| Crystal | Space group | Theory | Result |
|---|---|---|---|
| TaWS4 | Cm, monoclinic | PBE+D3(BJ) | a-axis lattice constant 11.98 Å; b-axis length 3.232 Å; lattice constant c 5.612 Å; crystal density 7.629 g/cm³; mean nearest-neighbour (NN) spacing 2.422 Å; lattice angle β of the conventional cell 99.08 deg |
| Ba3Ti2O7 | Fmm2 | DFT-r2SCAN | a-axis lattice constant 5.688 Å; b-axis length 21.28 Å; lattice constant c 5.698 Å |